Simulation summary

Task: estimate the PET-OMat-S (machine-learned potential) result for monoclinic SnSi2Ge3 (Cm) (Cm order).
Answer: formation energy 0.07 eV per atom

Task: estimate the DFT (PBEsol) result for trigonal Pt2SnS3Se3 (P3m1) (remark: doubtful: it includes the strain energy of another functional's geometry).
Answer: formation energy -0.37 eV per atom